Within DFT-PBEsol, the (114) facet of Ni4Ca3Si4 (Immm) (treated as non-magnetic) is found to have a work function of 3.9 eV.
The (201) facet of CoFe2B2 (P4/mbm) was studied in DFT-r2SCAN, where its work function equals 5.1 eV.
The (0001) facet of Al9Ba5 (R-3m) was studied in DFT-r2SCAN, where its work function equals 2.2 eV.
The (210) facet of RuNi3Si2 (P21/m) (treated as non-magnetic) was studied in DFT-r2SCAN, where its work function equals 5.0 eV.